{"compound": "BaSrHfGeO₆", "space_group": "F4̄3m, no. 216", "method": "PBE", "calculated Eg [eV]": 4.3}
{"compound": "W2MoSe9", "space_group": "Cmmm", "method": "HSE06", "calculated Eg [eV]": 0.0}
{"compound": "TiGeSi2N4O2", "space_group": "P1", "method": "HSE06", "calculated Eg [eV]": 4.1}
{"compound": "Ge₇SeTe₆", "space_group": "R3, no. 146", "system": "-2.4% (0001) biaxial strain", "method": "HSE06@PBE", "calculated Eg [eV]": 0.5}
{"compound": "LuNbO₄", "space_group": "Cmmm, no. 65", "method": "LDA", "calculated Eg [eV]": 2.2}
{"compound": "SnOS", "space_group": "P2₁3, no. 198", "system": "+3% uniaxial deformation along [110], cell otherwise fixed", "method": "B3LYP", "calculated Eg [eV]": 0.8}
{"compound": "Co₂Ag₃Cu", "space_group": "P2/m, no. 10", "method": "PBEsol", "calculated Eg [eV]": 0.0}
{"compound": "CuAu-type In₀.₅Ga₀.₅As", "system": "(001) biaxial strain, ε∥ = +1.5%, ε⊥ = 0", "method": "PBE", "calculated Eg [eV]": 0.0, "experiment": "unstrained In0.5Ga0.5As (alloy, F-43m): band gap 0.81 eV"}
{"compound": "Hf₂TaNbN₄", "space_group": "P6̄m2, no. 187", "method": "PBEsol", "calculated Eg [eV]": 0.0}
{"compound": "CsHClF", "space_group": "Ima2, no. 46", "method": "PBEsol", "calculated Eg [eV]": 5.2}
{"compound": "ordered In₀.₅Al₀.₅Sb", "space_group": "R3m, no. 160", "system": "uniaxial strain ε = -2% along [0001]", "method": "HSE06@PBE", "calculated Eg [eV]": 0.9}
{"compound": "ordered InSe₀.₇₅S₀.₂₅", "space_group": "P6̄m2, no. 187", "method": "LDA", "calculated Eg [eV]": 0.2}
{"compound": "YLiOS", "space_group": "P3m1, no. 156", "method": "GW (G0W0 from PBE)", "calculated Eg [eV]": 4.0}
{"compound": "Na₂GeO₃", "space_group": "Cmc2₁, no. 36", "method": "HSE06@PBE", "calculated Eg [eV]": 4.9}
{"compound": "ordered InP₀.₈₇₅As₀.₁₂₅", "space_group": "Fmm2, no. 42", "method": "HSE06@PBE", "calculated Eg [eV]": 1.2}
{"compound": "Ti₄HfCN₄", "space_group": "R3m, no. 160", "method": "vdW-DF", "calculated Eg [eV]": 0.0}